Computed values

PbCPH6Cl3 (Pm, #6) by HSE06 → theoretical Eg^dir 3.10 eV, theoretical band gap with SOC 1.96 eV, theoretical SOC-corrected minimum direct gap 1.99 eV
CuSe2 (C2/m) by r2SCAN → average atomic basin volume of copper from Bader analysis 12.7 Å3, average atomic basin volume of selenium from Bader analysis 24.4 Å3